DFT-HSE06 gives a slab cut parallel to the (110) plane of PdRhScMg (thickness ≈ 11 Å, Li substituted for the outermost Mg) an E_vac − EF of 3.82 eV.
optB86b-vdW gives the (001) surface of InNbO4 (P2/c) (10.3 Å film) a computed Eg of 2.71 eV.
DFT-HSE06 gives a neutral Si-on-Au antisite (next to 3 Au) in Ba2Au3Si (Pmm2) (24-atom cell, from the pure elements) (remark: doubtful: it includes the strain energy of another functional's geometry) a defect formation energy of 0.26 eV.
DFT-r2SCAN gives Ni4ScLa (P6/mmm) a formation energy per atom of -0.30 eV per atom.
DFT-r2SCAN predicts that Fe4TaSc (F-43m) has a unit-cell parameter a of 6.941 Å.
r2SCAN+rVV10 predicts that Ni3PtCo3 (P6_3/m) has a net magnetization of 1.19 μ_B/atom.
DFT-PBEsol predicts that a Bi substitutional on Ti (Bi_Ti) in α-AuTi (site fraction 1/16) has a N(E) within ~0.4 eV of EF of 0.592 states/eV per atom.
MACE-MPA-0 (machine-learned potential) gives AlAg2BO4 (I-4) a formation energy per atom of -1.79 eV per atom.
DFT-r2SCAN predicts that a Si substitutional on C (Si_C) (site 4 of 4) in Mo2Ti5C7 (R-3m) (4.76% Si substitution) has a unit-cell parameter a of 3.082 Å, a lattice constant c of 53.26 Å, a mean distance between the dopant and its 6 nearest neighbours of 2.358 Å and a volume change per atom of 2.490 %.
DFT-r2SCAN gives NbTiY2Si2 (P-4m2) a unit-cell parameter a of 4.003 Å and a lattice constant c of 7.747 Å.
r2SCAN+rVV10 gives a neutral S vacancy (site 1 of 2) in CsScS2 (R3m) (28-atom cell, from the pure elements) a defect formation energy of 4.94 eV.
DFT-r2SCAN gives the PdRh(11-20) surface (P3m1) (9.5-Å-thick slab) an E_vac − EF of 4.78 eV.
MS1 gives a neutral Al vacancy defect (Vac_Al) (site 1 of 5) in AlN (R3m) (simulation box of 70 atoms) a computed widest DOS gap near the Fermi level EF of 2.587 eV and a computed occupied-unoccupied gap of 0.977 eV. In experiments on undoped AlN (P63mc), the band gap is 6.02 eV (298 K, direct).
BEEF-vdW predicts that La5CoSn (P4/mmm) has a N(E) within ~0.4 eV of EF of 1.293 states/eV per atom.
r2SCAN+D4 gives a neutral In vacancy (6-fold site) in Ba2In2O5 (Pmm2) (36-atom cell) a net magnetic moment of the simulation cell (spin only) of 3 Bohr magnetons and a largest atomic spin magnetic moment of 0.600 Bohr magnetons.
DFT-PBEsol gives a vanadium substitutional on Ta in Cu4PdTa (F-43m) (site fraction 1/4) (remark: doubtful: the average over energy may be far from the value at the Fermi level itself, and can even change the other way) a N(E) within ~0.4 eV of EF of 0.546 states/eV per atom.
DFT-PBEsol predicts that a Ga substitutional on Sn (Ga_Sn) in A15 SnMo3 (site fraction 1/8) has a substitutional energy of -0.83 eV.
r2SCAN+rVV10 gives SnCu2Cl6 (R3) (remark: doubtful: it includes the strain energy of another functional's geometry) a formation energy per atom of -0.93 eV per atom.
DFT-r2SCAN gives Ir2Ti2Mg (P4/mbm) a N(E) within ~0.2 eV of EF of 0.616 states/eV per atom.
TASK gives CdZnLi8N4 (P2/m) an effective mass of electrons of 0.54 m₀.
DFT-r2SCAN predicts that ZrTe2 (C2/m) has an incompressibility of 55 GPa.
DFT-PBEsol gives a neutral Se vacancy defect (Vac_Se) (next to 3 Mo) in a sheet of Mo2NbSe6 (simulation box of 27 atoms) (remark: doubtful) an E_vac − EF of 5.37 eV.
DFT-PBEsol gives a Ta substitutional on Hf (Ta_Hf) in ordered HfAs0.5P0.5 (R-3m) (site fraction 1/32) a N(E) within ~0.4 eV of EF of 0.393 states/eV per atom.
DFT-HSE06 gives the CoLaO3(0 0 1) surface (Pnma) (5.4-Å-thick slab) (remark: doubtful: it includes the strain energy of another functional's geometry) a surface formation energy of 1.38 J m-2.
vdW-DF3-opt1 gives the (110) surface of Ti6C5 (C2/m) (13.1 Å film) (remark: doubtful: it includes the strain energy of another functional's geometry) a surface formation energy of 3.04 J m-2.
DFT-PBEsol predicts that a Bi substitutional on Li (Bi_Li) (site 2 of 2) in Föppl-structure LiO (site fraction 1/16) (remark: doubtful: the moment doesn't fit the electron count, so bands are partly filled on this k-mesh) has a net magnetic moment of the simulation cell (spin only) of 0.924 Bohr magnetons and a largest atomic spin magnetic moment of 0.309 Bohr magnetons.
DFT-r2SCAN predicts that Si substituting for C in Ti2GaC MAX phase (P63/mmc) (25% Si) has a unit-cell parameter a of 3.042 Å, a lattice constant c of 14.22 Å, a mean distance between the dopant and its 6 nearest neighbours of 2.692 Å and a volume change per atom of 4.729 %.
rVV10 gives a freestanding sheet of C3NH5Br (P-1) (2L) (remark: doubtful) a harmonic average of the effective mass of holes over crystal directions of 8.002 m₀.
r2SCAN+D3(BJ)-ATM predicts that the CaP4(0 1 0) surface (P2_1/c) (10.3-Å-thick slab) has a conduction band minimum below the vacuum level of 3.66 eV.
optB88-vdW gives Te substituting for Se in La4PtSeS2 (P2/m) (1 in 4) a N(E) within ~0.4 eV of EF of 0.613 states/eV per atom.
DFT-r2SCAN gives Ni2Co4PdPt5 (Imm2) a DOS spin polarization near EF of -60.94 % and a largest atomic spin magnetic moment of 2.255 Bohr magnetons.
PET-OMat-S (machine-learned potential) gives the AlCo2Ge2(0001) surface (P-3m1) (9.4-Å-thick slab) a surface formation energy of 0.95 J m-2.